Crystal & Symmetry & Case & Theory & Remark & Result \\
\hline
TaIr$_{2}$Cu & I4/mmm, #139 & +1.6% biaxial strain in the (001) plane, other dimensions held & HSE06 hybrid DFT & - & lowest Γ-point phonon frequency excluding acoustic modes (imaginary reported as negative) 121.7 cm-1 \\
In$_{2}$AlGaS$_{4}$ & Cm, #8 & - & r2SCAN meta-GGA & doubtful: two programs disagree under PBEsol & mean Ga–neighbor distance (4 nearest neighbors) 2.283 Å \\
Al3B2N4Sb & R3m & - & HSE06 hybrid DFT & - & formation enthalpy -0.66 eV/atom \\
LiAgS & Cmme & - & rSCAN & - & hole eff. mass (directional harmonic avg.) 0.504 m0 \\
MgNb$_{2}$S$_{6}$ & C2/m, #12 & - & r2SCAN meta-GGA & - & volume 26.0 A^3/atom \\
HgZnTe$_{2}$ & P$\bar{4}$m2, #115 & -1.5% biaxial strain in the (001) plane & HSE06 hybrid DFT & - & calculated VBM–CBM gap 0.90 eV \\
Eu$_{3}$Sn$_{2}$Se$_{2}$Te$_{3}$ & R3m, #160 & - & HISS & - & largest local spin magnetic moment μ$_{spin}$ 6.952 μB \\
Cd$_{2}$SeS & P$\bar{4}$m2, #115 & 2 + 2 superlattice & PBEsol+D3 & - & volume 26.1 A^3/atom \\
Fr2AgGaF6 & Fm-3m, No. 225 & under biaxial strain of +0.75% in the (111) plane & HSE03 & - & calculated smallest direct gap 4.567 eV; ΔE vs. the undeformed cell 0.413 meV per atom; mean in-plane stress σ$_{∥}$ (positive = tensile) 0.486 GPa \\
AgCu$_{2}$PS$_{4}$ & Pmn2$_{1}$, #31 & - & evGW@r2SCAN & - & calculated VBM–CBM gap 2.21 eV \\
Sc2GaAlN4 & P4mm & - & DFT (PBEsol) & without LO-TO splitting & highest optical phonon frequency at Γ 747 cm-1 \\
NbIrIn & P$\bar{6}$2m, #189 & - & r2SCAN meta-GGA & - & density ρ 12.86 g cm⁻³; nearest-neighbor distance averaged over all atoms 2.779 Å; cell parameter a 7.753 Å; cell length c 2.975 Å; average distance from the In site to its 12 nearest neighbors 2.913 Å \\
Pt7Cu & Fm-3m & - & MS2 & doubtful: it includes the strain energy of another functional's geometry & formation enthalpy -0.07 eV/atom \\
CsVTe$_{3}$ & C222$_{1}$, #20 & - & DFT (PBEsol) & - & formation enthalpy -0.57 eV/atom \\
CaIn$_{2}$PbCl$_{6}$ & R3, #146 & - & DFT (PBEsol) & - & second-order elastic constant C$_{13}$ 17.29 GPa; second-order elastic constant C$_{33}$ 18.92 GPa; second-order elastic constant C$_{44}$ 8.78 GPa; isotropic Poisson ratio (VRH) 0.373; longitudinal sound speed in the polycrystalline material 2.787 km s⁻¹; isotropic aggregate V$_{S}$ 1.255 km s⁻¹ \\
CsCoS2 & Immm & -3.6% uniaxial strain along [001] & rVV10 & - & net magnetization 0.19 μ_B/atom \\